First-principles data

HSE predicts that Sc2GeN (space group No. 194) (remark: doubtful: it includes the strain energy of another functional's geometry) has an energy of formation of -1.40 eV/atom. HSE gives In3Al3P2Sb4 (space group P1) a computed widest gap near the Fermi level of 0.591 eV and a computed gap between filled and empty levels of 0.591 eV. MACE-MPA-0+D3(BJ) (machine-learned potential) predicts that K2HfZrO6 (space group No. 8) has a bulk modulus of 99 GPa. GGA-PBEsol predicts that a substitutional K impurity at the Ba site in Ba2TiRuO6 (space group No. 65) (1 in 6) (remark: doubtful) has a density of states within about 0.4 eV of the Fermi level of 0.335 states/eV per atom, a spin polarisation near the Fermi level of -3.42 %, a net spin moment of the cell of 0.990 μB and a largest spin moment on one atom of 0.805 μB.